First-principles data

Zn₈Ga₁₅ZrO₃₂ (R3̄m, no. 166) by r²SCANh -> magnetic moment 0.00 μ_B/atom
Y₂Co₁₅Ga₂ (R3̄m, no. 166) by DFT-r2SCAN -> magnetic moment 1.25 μ_B/atom
monoclinic ZnMoO₄ by DFT-r2SCAN -> magnetic moment 0.00 μ_B/atom
NiC₈O₂N₆H₁₂S₂ (P2₁/c, no. 14) by r²SCAN+rVV10 -> magnetic moment 0.00 μ_B/atom
Ba₂ZnV₂O₈ (P2₁/c, no. 14) by DFT-r2SCAN -> magnetic moment 0.00 μ_B/atom
Nd₂InTe (R3̄m, no. 166) by DFT-r2SCAN (remark: 4f moments left out) -> magnetic moment 0.00 μ_B/atom
Cu₂AlBS₄ (I4̄, no. 82) by r²SCAN+rVV10 -> magnetic moment 0.00 μ_B/atom
Zn₃WN₄ (Pmn2₁, no. 31) by r²SCANh -> magnetic moment 0.00 μ_B/atom
rhombohedral Al₄C₃ by rev-vdW-DF2 -> magnetic moment 0.00 μ_B/atom
Cu₃SnS₄ (I4̄2m, no. 121) by DFT-HSE06 -> magnetic moment 0.00 μ_B/atom
CaLa₂SnO₆ (R3, no. 146) by DFT-r2SCAN -> magnetic moment 0.00 μ_B/atom
Y₄Sn₂C (I4/mmm, no. 139) by DFT-r2SCAN -> magnetic moment 0.00 μ_B/atom
IrSi (P2₁3, no. 198) by DFT-r2SCAN -> magnetic moment 0.00 μ_B/atom
KCu2NbS4 (Ama2) by r²SCANh -> magnetic moment 0.00 μ_B/atom
UZrN₂ (R3̄m, no. 166) by DFT-r2SCAN -> magnetic moment 0.53 μ_B/atom
Cu6GaO8 (Fm-3m) by DFT-r2SCAN (remark: the magnetic order is undecided) -> magnetic moment 0.07 μ_B/atom
PdSb₇Te₁₆F₄₈ (P1, no. 1) by r²SCAN+rVV10 (remark: the magnetic order is undecided) -> magnetic moment 0.01 μ_B/atom
Pt₁₂Si₅ (I4/m, no. 87) by DFT-r2SCAN -> magnetic moment 0.00 μ_B/atom
NiSn(BO3)2 (R-3) by r²SCAN+U (remark: the magnetic order is undecided) -> magnetic moment 0.20 μ_B/atom
Sr₃Ga₂O₆ (R3̄c, no. 167) by r²SCAN+U -> magnetic moment 0.00 μ_B/atom
Rh₃TlPbSe₂ (R3̄m, no. 166) by r²SCAN+rVV10 -> magnetic moment 0.00 μ_B/atom
AcHf4N6 (Cmcm) by DFT-r2SCAN -> magnetic moment 0.00 μ_B/atom
CdInPS (R3m, no. 160) by HSE06+D3 -> magnetic moment 0.00 μ_B/atom
Sc₃GeTe₂ (Immm, no. 71) by r²SCAN+rVV10 -> magnetic moment 0.00 μ_B/atom
PbHfS₃ (Pnma, no. 62) by r²SCAN+rVV10 -> magnetic moment 0.00 μ_B/atom
Ba₃Ge₂Se₇ (P2₁/c, no. 14) by r²SCAN+rVV10 -> magnetic moment 0.00 μ_B/atom
Sr₄CuZnW₂O₁₂ (P4/m, no. 83) by DFT-r2SCAN -> magnetic moment 0.00 μ_B/atom
CdZn₄S₅ (P3m1, no. 156) by DFT-r2SCAN -> magnetic moment 0.00 μ_B/atom
Ba₃MgIr₂O₉ (P6₃/mmc, no. 194) by DFT-r2SCAN (remark: the magnetic order is undecided) -> magnetic moment 0.27 μ_B/atom
AlB2-type BaGa₂ by DFT-r2SCAN -> magnetic moment 0.00 μ_B/atom
MnPt₁₅Sc₁₆O₅₆ (R3̄m, no. 166) by DFT-r2SCAN (remark: the magnetic order is undecided) -> magnetic moment 0.03 μ_B/atom
MgSb4Te7 (P-3m1) by optB86b-vdW -> magnetic moment 0.00 μ_B/atom